Calculated properties

MgCaAsI (P3m1, no. 156); r2SCAN+rVV10; D_calc 3.75 g/cm3; decomposition energy ΔEd (compound minus competing phases) 72 meV atom⁻¹; crystal binding energy relative to isolated atoms 3.47 eV per atom
Mg3Ca3Ag4Li2F18 (P4/mmm, no. 123); r2SCAN+rVV10; D_calc 4.53 g/cm3; decomposition energy ΔEd (compound minus competing phases) 31 meV atom⁻¹; crystal binding energy relative to isolated atoms 4.63 eV per atom
MgZr2MoN4 (I-4m2); DFT (PBEsol); D_calc 6.88 g/cm3; decomposition energy ΔEd (compound minus competing phases) 143 meV atom⁻¹; D(EF) 0.29 per eV per atom
Ga2Os3Ge3 (P-4n2, no. 118); r2SCAN meta-GGA; D_calc 12.82 g/cm3; decomposition energy ΔEd (compound minus competing phases) 38 meV atom⁻¹; crystal binding energy relative to isolated atoms 5.30 eV per atom
Zn4Cu2La2Ca (Cmmm, no. 65); DFT (PBEsol); D_calc 6.24 g/cm3; decomposition energy ΔEd (compound minus competing phases) 34 meV atom⁻¹; D(EF) 0.70 per eV per atom
LiSc8N4H7F20 (P1, no. 1); r2SCAN meta-GGA; D_calc 2.79 g/cm3; decomposition energy ΔEd (compound minus competing phases) 35 meV atom⁻¹; crystal binding energy relative to isolated atoms 5.26 eV per atom
SnScNaO4 (P2_1/c, no. 14); r2SCAN meta-GGA; D_calc 5.00 g/cm3; decomposition energy ΔEd (compound minus competing phases) 12 meV atom⁻¹; crystal binding energy relative to isolated atoms 5.41 eV per atom
CuGaAl2As2S2 (P-4m2); r2SCAN meta-GGA; D_calc 4.07 g/cm3; decomposition energy ΔEd (compound minus competing phases) 39 meV atom⁻¹; crystal binding energy relative to isolated atoms 3.91 eV per atom
Ga2ZnNb (I4/mmm, no. 139); revTPSS; D_calc 8.08 g/cm3; D(EF) 0.37 per eV per atom
Cd5Te4S (R3m); r2SCAN+rVV10; D_calc 5.62 g/cm3; decomposition energy ΔEd (compound minus competing phases) 32 meV atom⁻¹; crystal binding energy relative to isolated atoms 2.50 eV per atom
Ta2Re4Fe6Os (R-3m); r2SCAN meta-GGA; D_calc 15.50 g/cm3; decomposition energy ΔEd (compound minus competing phases) 185 meV atom⁻¹; crystal binding energy relative to isolated atoms 6.31 eV per atom; D(EF) 0.92 per eV per atom
Ag2MgGeSe4 (P-42m); r2SCAN+rVV10; D_calc 5.13 g/cm3; decomposition energy ΔEd (compound minus competing phases) 62 meV atom⁻¹; crystal binding energy relative to isolated atoms 3.37 eV per atom
VCaO3 (R-3c, no. 167); DFT (PBEsol); D_calc 4.41 g/cm3; decomposition energy ΔEd (compound minus competing phases) 6 meV atom⁻¹; D(EF) 0.34 per eV per atom [expt.: VCaO3 (perovskite type, Pnma): density = 4.291 g/cm³ (X-ray cell volume)]
Mg5BaGe3 (Cmcm, no. 63); r2SCAN meta-GGA; D_calc 3.73 g/cm3; decomposition energy ΔEd (compound minus competing phases) 38 meV atom⁻¹; crystal binding energy relative to isolated atoms 2.89 eV per atom; D(EF) 0.02 per eV per atom
Ta3Mo (Fm-3m); r2SCAN meta-GGA; D_calc 15.33 g/cm3; decomposition energy ΔEd (compound minus competing phases) 58 meV atom⁻¹; crystal binding energy relative to isolated atoms 7.44 eV per atom; D(EF) 1.01 per eV per atom
CaTh(PO4)2 (Pc); r2SCAN meta-GGA; D_calc 5.29 g/cm3; decomposition energy ΔEd (compound minus competing phases) 13 meV atom⁻¹; crystal binding energy relative to isolated atoms 6.33 eV per atom [expt.: CaTh(PO4)2 (brabantite, monazite type, P21/c): density = 5.26 g/cm³ (X-ray density, unheated natural mineral, X-ray diffraction)]
Ag4AuGa3S8O32 (C2/m, no. 12); r2SCAN meta-GGA; D_calc 4.40 g/cm3; crystal binding energy relative to isolated atoms 4.17 eV per atom
AgYTe2 (P3m1, no. 156); r2SCAN+rVV10; D_calc 5.99 g/cm3; decomposition energy ΔEd (compound minus competing phases) 31 meV atom⁻¹; crystal binding energy relative to isolated atoms 4.18 eV per atom [expt.: density = 6.6 g/cm³ (trigonal, CuScS2 type, X-ray)]
IrLaRb3O6 (R-3c, no. 167); r2SCAN meta-GGA; D_calc 5.53 g/cm3; crystal binding energy relative to isolated atoms 4.61 eV per atom
Os12P24H (Pm, no. 6), no spin; r2SCAN meta-GGA; D_calc 9.38 g/cm3; crystal binding energy relative to isolated atoms 5.44 eV per atom; D(EF) 0.128 per eV per atom
Re3WON7H4 (Pm, no. 6), no spin; r2SCAN+rVV10; D_calc 9.90 g/cm3; crystal binding energy relative to isolated atoms 5.35 eV per atom
Ca2LaZn2Si2O12As (I4_1/acd, no. 142); r2SCAN meta-GGA; D_calc 4.75 g/cm3; decomposition energy ΔEd (compound minus competing phases) 56 meV atom⁻¹; crystal binding energy relative to isolated atoms 5.56 eV per atom
Ti9Sr21O40 (P1, no. 1); r2SCAN meta-GGA; D_calc 4.92 g/cm3; decomposition energy ΔEd (compound minus competing phases) 52 meV atom⁻¹; crystal binding energy relative to isolated atoms 5.98 eV per atom
Ti3P2SI (P3m1); r2SCAN+D4; D_calc 4.57 g/cm3; decomposition energy ΔEd (compound minus competing phases) 131 meV atom⁻¹; D(EF) 0.60 per eV per atom
Mg4LiRb3Te4Br4 (P-43m, no. 215); r2SCAN+rVV10; D_calc 3.50 g/cm3; decomposition energy ΔEd (compound minus competing phases) 62 meV atom⁻¹; crystal binding energy relative to isolated atoms 3.11 eV per atom
Ca2CoSi (P4/nmm); r2SCAN meta-GGA; D_calc 2.83 g/cm3; decomposition energy ΔEd (compound minus competing phases) 58 meV atom⁻¹; crystal binding energy relative to isolated atoms 3.74 eV per atom; D(EF) 0.55 per eV per atom
ordered In0.5Ga0.5P (P-42c, no. 112); r2SCAN meta-GGA; D_calc 4.48 g/cm3; decomposition energy ΔEd (compound minus competing phases) 20 meV atom⁻¹; crystal binding energy relative to isolated atoms 3.43 eV per atom
GaTe (R3m); r2SCAN meta-GGA; D_calc 5.14 g/cm3; decomposition energy ΔEd (compound minus competing phases) -91 meV atom⁻¹; crystal binding energy relative to isolated atoms 3.00 eV per atom [expt.: GaTe (monoclinic, C2/m): density = 5.44 g/cm³]
BaPdCu (Imma); r2SCAN+rVV10; D_calc 8.27 g/cm3; decomposition energy ΔEd (compound minus competing phases) 115 meV atom⁻¹; crystal binding energy relative to isolated atoms 3.86 eV per atom; D(EF) 0.30 per eV per atom
Y2HfS5 (Pbam); r2SCAN meta-GGA; D_calc 5.13 g/cm3; decomposition energy ΔEd (compound minus competing phases) 55 meV atom⁻¹; crystal binding energy relative to isolated atoms 5.80 eV per atom
BaSi2S5 (R-3c, no. 167); r2SCAN meta-GGA; D_calc 2.90 g/cm3; decomposition energy ΔEd (compound minus competing phases) -28 meV atom⁻¹; crystal binding energy relative to isolated atoms 4.55 eV per atom
Sc2Zr7N10 (R-3m); r2SCAN meta-GGA; D_calc 6.25 g/cm3; crystal binding energy relative to isolated atoms 6.91 eV per atom; D(EF) 0.198 per eV per atom